Calculated properties

rubidium zirconium titanium antimonide Rb<sub>4</sub>ZrTiSb<sub>4</sub> [No. 23]; LDA (remark: doubtful: it includes the strain energy of another functional's geometry); E<sub>form</sub>: -0.4 eV atom⁻¹
Ag<sub>2</sub>CdSiSe<sub>2</sub>Te<sub>2</sub> [No. 42], +1% biaxial strain in the (001) plane; GGA-PBEsol (remark: doubtful: the gap is so narrow that the bands may be crossed or inverted); calculated band-gap energy: 0.0 eV
lanthanum lutetium aluminum oxide La<sub>2</sub>LuAlO<sub>6</sub> [No. 87]; GGA-PBEsol; onset energy of strong light absorption (abs. coeff. 10/μm): 4.334 eV; 589 nm reflectivity: 16.13 %; n(589 nm): 2.342; k at 589 nm: 0.000; n(193 nm): 2.688; k at 193 nm: 1.257
rhombohedral Sb2Te3 [R-3m], +1.2% shear strain between [11-20] and [1-100]; evGW0@r2SCAN; calculated direct band gap: 0.344 eV